## intermediate of the gas-phase ligand exchange MnCp2 + AlCl3 → MnCpCl + AlCpCl2, sextet, with both the old and the new bonds
ωB97X-D3(BJ) results
manganese–carbon distance for the bond that the reaction cleaves: 2.51 Å
Mayer bond order of the Mn–C bond broken in the reaction: 0.42
aluminum–chlorine distance for the bond that the reaction cleaves: 2.19 Å
Mayer bond order of the Al–Cl bond broken in the reaction: 0.81
Mn–Cl distance (bond formed in the reaction): 2.50 Å
MBO(Mn–Cl) for the bond formed during the reaction: 0.44